First-principles data

Within r2SCAN + SOC, Fe2 Hf3 Ru1 [No. 123] is found to have a magnetic anisotropy constant of -1.11 MJ/m³ and a magnetic anisotropy energy of -0.33 meV per magnetic atom. Within r2SCAN+U, Co2 F2 Mg1 O8 P2 [No. 2] is found to have a bulk over shear modulus of 1.59, a longitudinal sound speed of 7.01 km/s, a transverse sound speed of 4.10 km/s, a mean sound speed of 4.55 km/s, a Debye temperature of 601 K and a minimum lattice thermal conductivity of 1.7 W/(m K).